DFT results

We ran rev-vdW-DF2 on solid Sm(hfac)3(C3H4N2)2 (C3H4N2 has SMILES c1cn[nH]c1) (molecular crystal, space group P21/c, 4 formula units per primitive cell) and found that its d_avg(Sm–O) is 2.410 Å, its d_avg(Sm–N) is 2.543 Å, its shortest intermolecular d(F···C) is 2.89 Å, its shortest intermolecular d(F···H) is 2.42 Å, its shortest intermolecular d(F···N) is 2.96 Å and its shortest intermolecular d(Sm···F) is 4.07 Å.